DFT results

Q: What does r2SCAN+rVV10 give for the reaction Ta-N + H2O → Ta-OH + H-N of one molecule with one Ta-N bond in glassy Ta3N5 (at one 2.17 Å bond picked as typical, with the attacked Ta bonded to 7 N, and the leaving N to 3 Ta at angles of 98° and 100° to the bond) (remark: this method missed its lab check on reaction energies; a learned potential made the glass; other bonds change too; the search is unsure in glasses with a metal; the molecule falls apart with no barrier; the attacked bond doesn't fully break)?
A: The ΔE_r with respect to the isolated gas molecule and the empty glass host (exothermic if < 0) is -1.15 eV.

Task: estimate the PBEsol ΔSCF on r2SCAN+rVV10 geometries result for an F atom (bonded to Ta; one of 4 alike) of intact adsorbed TaF5 on amorphous Al2O3 with 7.2 OH per nm² (coverage 0.90 per nm²) (remark: not checked against measurements; one small patch, and a learned potential made the glass; the surface is metastable, as it has a lower form; a bond of the surface opens).
Answer: F 1s core-electron binding energy shift (ΔCEBE) from F attached to Ta by a bond of 1.88 Å in gaseous TaF5 -3.04 eV

Task: estimate the HSE06 (relaxed in HSE06) + transition-state theory with r2SCAN prefactors result for H interstitial in 2:1:3 (In:Ga:Zn) amorphous In-Ga-Zn oxide (mean over sites) (remark: a learned potential made the glass; not checked against measurements; only 10 of 28 sites gave a value; in r2SCAN it would probably ionise first at some sites; a larger cell would probably lower r2SCAN's barrier at most sites).
Answer: log₁₀ Γ (Γ in s⁻¹), minimum-barrier hop from metal-bonded H to hydroxyl, charge -1, T = 100 °C 0.4, log₁₀ Γ (Γ in s⁻¹), minimum-barrier hop from metal-bonded H to hydroxyl, charge -1, T = 250 °C 4.1 and log₁₀ Γ (Γ in s⁻¹), minimum-barrier hop from metal-bonded H to hydroxyl, charge -1, T = 400 °C 6.1

Q: What does RPBE on r2SCAN geometries give for substitutional Al on the Pd site in amorphous Pd80Si20 (mean over sites) (remark: not checked against measurements; a learned potential made the glass; some hops end in hardly any well; sites were chosen for an easy hop of the host's atom)?
A: The E_m into a neighbouring V_Pd is 0.19 eV.

Q: What does RPBE give for a Ga DB backed by three N atoms near the GaN(1-100)/SiO2 interface (0.7 Å into the GaN from interface 1, total charge 0, reaction: Ga• + H2 → Ga-H + H) (remark: one path at one site in one model; the end was held apart, and is no minimum; not checked against measurements)?
A: The energy change of the reaction (products minus reactants) is 1.09 eV.

Task: estimate the ωB97M(2)//PBE0-D3(BJ) result for the gas-phase reaction CoCl2 + H2 → CoHCl + HCl (remark: not checked against measurements; the saddle lies below the separated products; oxidative addition wasn't searched).
Answer: ΔH^‡ at 298 K for one step, referenced to isolated reactants 135.5 kJ/mol

Q: What does DFT-LDA give for P21/c ZrO2 with 6.25% of the cations replaced by Ti (clamped to the polar phase's (001) plane at +1% biaxial strain, in its own lowest orientation, one quasi-random Zr30Ti2O64 cell) (remark: not checked against measurements)?
A: The tr(ε^S)/3 (static, relative) is 21.4, the zero-frequency out-of-plane permittivity, strain-clamped, with the long axis along the film normal and an in-plane twofold axis is 17.1, the one third of the trace of the optical dielectric tensor is 5.45, the lowest principal clamped static permittivity ε^S is 16.8, the intermediate principal component of the static permittivity tensor (clamped) is 23.0 and the ε_max^S (static, largest principal value) is 24.3.

Task: estimate the rev-vdW-DF2 result for C5H6(a) → C5H5(a) + H(a) on TiN(100) (N/Ti-terminated) (remark: not checked against measurements).
Answer: reaction energy E_rxn, non-interacting separate adsorbates -0.28 eV

Task: estimate the rev-vdW-DF2//r2SCAN+rVV10 result for the reaction Ru(C6H6)(chd) → Ru(chd)* + C6H6* (Ru(C6H6)(chd) = (benzene)(1,3-cyclohexadiene)ruthenium) at a full inhibitor layer of acetic acid (bound by AcOH → C2H3O2* + ½ H2; 7.6 per nm²) on bare Ru(0001) surface (1.57 nm² cell) (remark: not checked against measurements; a structure isn't fully relaxed; a surface atom is drawn up, over an unknown barrier; the top may be a constrained point on the way into the layer).
Answer: apparent barrier (transition state vs. separated reactants) 5.82 eV and inhibitor-induced shift in transition-state energy (inhibited minus uninhibited surface, each at its best site) 8.38 eV

Q: What does r2SCAN-D4//ωB97X-D3(BJ) give for the gas-phase dissociation GeEtCl2 → GeCl2 + C2H5 (remark: not checked against measurements)?
A: The dissociation energy at 0 K is 1.12 eV.

Q: What does HISS give for the point defect V(Zn) in B4 ZnO (net spin 2 μB at charge 0 and 1 μB at charge -1) (remark: such values missed their lab check)?
A: The energy released on relaxing charge state 0 from the equilibrium geometry of charge state -1 to its own is 0.91 eV, the Huang–Rhys factor in charge state 0, starting from the geometry of charge state -1 is 29, the effective harmonic phonon energy of the q = 0 potential energy curve in the 0/-1 configuration coordinate diagram is 27 meV, the energy released on relaxing charge state -1 from the equilibrium geometry of charge state 0 to its own is 1.08 eV, the Huang–Rhys factor in charge state -1, starting from the geometry of charge state 0 is 29 and the effective harmonic phonon energy of the q = -1 potential energy curve in the 0/-1 configuration coordinate diagram is 33 meV.

Q: What does transition-state theory on rev-vdW-DF2//r2SCAN+rVV10 give for 1-octanethiol adsorbed on a-Si3N4 surface bearing 4.3 NH2 groups and 4.3 NH groups per nm² (2.33 nm² cell) (remark: not checked against measurements; one patch of a glass that a learned potential made; the slab has a lower form)?
A: The Arrhenius activation energy of molecular desorption at 250 °C is 0.86 eV, the log10 of the molecular desorption rate constant in s⁻¹ at 150 °C is 9.0, the log10 of the molecular desorption rate constant in s⁻¹ at 250 °C is 11.0 and the log10 of the molecular desorption rate constant in s⁻¹ at 350 °C is 12.3.

Q: What does scalar-relativistic CCSD(T) give for an isolated pair of neutral N and Ne atoms (lowest electronic state found, relative to the separate atoms) (remark: not checked against measurements)?
A: The pair potential V(r) at r = 0.7 Å is 61.97 eV, the pair potential V(r) at r = 0.8 Å is 36.60 eV, the pair potential V(r) at r = 0.9 Å is 22.80 eV, the pair potential V(r) at r = 1 Å is 15.09 eV, the pair potential V(r) at r = 1.1 Å is 10.63 eV and the pair potential V(r) at r = 1.2 Å is 7.931 eV.

Q: What does r²SCAN give for substitutional Cl at the O site in a-InGaZnO with In:Ga:Zn = 2:3:1 (at an O site originally bonded to Ga at 1.83 Å, In at 2.01 Å, In at 2.33 Å) (remark: a learned potential made the glass; not checked against measurements; one site in one model; the ion has left its site, so it's more like an interstitial near a neutral vacancy)?
A: The (−/+) transition level below the conduction band is -0.21 eV.

Q: What does r2SCAN+rVV10 give for single V atom on freestanding InSe monolayer with one Se vacancy in the top Se layer (where it lands from below)?
A: The QTAIM charge of V is 1.02 e, the local magnetic moment on the V atom from Hirshfeld partitioning is 2.73 μB, the total magnetic moment is 3 μB, the minimum V–Se distance is 2.44 Å and the minimum V–In distance is 2.67 Å.

Q: What does ωB97M-V//ωB97X-D3(BJ) give for the gas-phase ion-pair formation e⁻ + WOI → WI⁺ + O⁻ + e⁻ (remark: not checked against measurements)?
A: The thermochemical reaction threshold ΔE(0 K) is 13.55 eV.

Q: What does RPBE ΔSCF on r2SCAN+rVV10 geometries give for a C atom (bonded to 3 H and C) of intact adsorbed (1,3-cyclohexadiene)(methylcyclopentadienyl)iridium on O-covered Ir(111) (0.25 ML, fcc sites, 2×2) (coverage 0.98 per nm²) (remark: its lab check passed, but had no case like this; the hole is probably overscreened in this small cell)?
A: The Fermi-referenced C 1s XPS binding energy calibrated to a single measured peak is 286.03 eV.

Task: estimate the LAK on r2SCAN geometries result for an In atom (bonded to 6 O; to 5 O without the defect; 3.65 Å from the defect) at an O vacancy holding one H (charge -1; as H on metal; the missing O was bonded to 1 In, 1 Ga and 2 Zn; nearest metals In at 1.8 Å, Zn at 2.0 Å, Zn at 2.3 Å, Ga at 2.7 Å and Ga at 3.5 Å) in amorphous phase of In-Ga-Zn-O with 2:1:1 cation stoichiometry (remark: such values missed their lab check, which had only other elements; a learned potential made the glass; it may ionize in a larger cell; metals trap two of the electrons, and in HSE06 such forms are almost never as stable as charge +1).
Answer: C_Q (e²qQ/h) of ¹¹⁵In 187 MHz

Q: What does r2SCAN+rVV10 give for the reaction Al-N + NH3 → Al-NH2 + H-N of one molecule with one Al-N bond in glassy AlN (at one 1.84 Å bond picked as typical, with the attacked Al bonded to 4 N, and the leaving N to 4 Al at angles of 85°, 126° and 129° to the bond) (remark: a learned potential made the glass)?
A: The computed band gap at Γ of the host cell before the molecule is added is 2.92 eV and the computed Γ–Γ gap of the periodic cell at the reactant-complex geometry is 3.00 eV.

Q: What does HSE give for N-vacancy defect near the interface between Si3N4 and Si(111) (5.1 Å into the amorphous Si3N4 from interface 2, at a site bonded to 3 Si) (remark: one site in one model; one charge is only metastable; not converged with the cell's size; this method missed its lab check; includes rebonding)?
A: The mass-weighted displacement ΔQ between charge states +1 and -1 is 8.0 amu^½ Å.

Task: estimate the rev-vdW-DF2//r2SCAN+rVV10 result for the reaction O-H* + AlMe2(OiPr) → O-AlMe(OiPr)* + CH4 (first ligand exchange) on hydroxylated hexagonal La2O3(0001), with 10.0 OH per nm² (1.20 nm² cell) (remark: r2SCAN+rVV10 missed its lab check on barriers; a higher saddle may lie on the way).
Answer: E_a from the adsorbed state 0.81 eV, apparent activation energy (TS relative to the separated reactants) -1.74 eV and reverse activation energy from the adsorbed products 1.78 eV

Q: What does PBEsol ΔSCF on r2SCAN+rVV10 geometries give for a C atom (in C2H5S; bonded to 3 H and C) of reacted EtSH (split into C2H5S (on Si) and H (on Si)) on Si(100)-p(2×2) (clean, buckled dimers) (coverage 0.85 per nm²) (remark: its lab check passed, but had no case like this; other products may be lower)?
A: The C 1s core-level binding energy (CLBE, from the surface's pre-adsorption vacuum level, aligned to one measured peak) is 290.02 eV.

Task: estimate the RPBE ΔSCF on r2SCAN+rVV10 geometries result for a C atom (bonded to O and Mo; one of 6 alike) of gaseous hexacarbonylmolybdenum (Mo(CO)6) (isolated molecule) (remark: its lab check passed, but lacked some of these elements).
Answer: C 1s XPS binding energy on the vacuum scale with single-line experimental calibration 293.06 eV and E_B(C 1s) − E_B(C 1s of C bonded to 4 H in gas-phase CH4) 2.22 eV

Q: What does optB88-vdW//r2SCAN+rVV10 give for the reaction Mo(MeCp)(CO)2(NO) → O* + C8H7MoNO2* (Mo(MeCp)(CO)2(NO) = dicarbonyl(methylcyclopentadienyl)(nitrosyl)molybdenum) at a full inhibitor layer of acetylacetone (enol) (bound by Hacac → C5H7O2* + ½ H2; 2.7 per nm²) on bare W(110) surface (1.48 nm² cell) (remark: not checked against measurements; a spectator ligand has slipped on or left its metal)?
A: The ΔE_rxn (separated reactants → adsorbed products) is -1.33 eV.